Formula; Symmetry; System; Theory; Remark; Substitution energy E_sub [eV]
Ti2GaC MAX phase; P63/mmc; Sn substituting for Ga, 1 in 8; r²SCAN; -; -0.13
In3Ga5Se6S2; Pm; Si substituting for Ga (site 4 of 5), 1 in 10; rVV10; doubtful; 1.50
orthorhombic PdHf; #63; Pt_{Pd} center, site fraction 1/12; LDA; doubtful: it includes the strain energy of another functional's geometry; -0.96
rhombohedral AlMo2C; #160; Nb_{Mo} center (site 2 of 2), site fraction 1/14; GGA-PBEsol; -; -0.73
tetragonal manganese(II) nitride (Mn3N2); #139; Ca_{Mn} center (5-fold site), site fraction 1/24; PET-OMat-S (machine-learned potential); -; -0.07
triclinic HgCd2S3; #1; Cu_{Cd} center (site 2 of 3), site fraction 1/12; GGA-PBEsol; -; 1.37
K2NaSbCl6; R3; Sr substituting for K (site 2 of 2), 1 in 8; GGA-PBEsol; doubtful: a missing or small moment may come from starting with too little spin, or none; -0.18
trigonal Ga3CoSc3Ge2; #157; Al_{Ge} center, site fraction 1/6; r²SCAN; -; 0.70